DFT results

With vdW-DF-cx, we obtain for YGa (Cmcm) a net magnetic moment of 0.00 μB per atom. With PBE, we obtain for pyrite-type nickel diselenide a net magnetic moment of 0.00 μB per atom. With AM05, we obtain for gamma titanium monoaluminide a net magnetic moment of 0.00 μB per atom. Calculations on hexagonal NbCo₃ (P6₃mc) with PBE+D3 yield a net magnetic moment of 0.48 μB per atom. In the lab, NbCo3 (C15, Fd-3m) shows a saturation moment per atom of 0.128 μB. With PBE+D3, we obtain for orthorhombic titanium(III) oxybromide (Pmmn) a net magnetic moment of 0.00 μB per atom. With revTPSS, we obtain for hexagonal uranium diboride (P6/mmm) a net magnetic moment of 0.00 μB per atom. With vdW-DF3-opt2, we obtain for C15 ZrV₂ (Fd-3m) a net magnetic moment of 0.00 μB per atom. With PBE+U, we obtain for tetragonal strontium iron arsenide (I4/mmm) (remark: in its own antiferromagnetic order) a net magnetic moment of 0.00 μB per atom.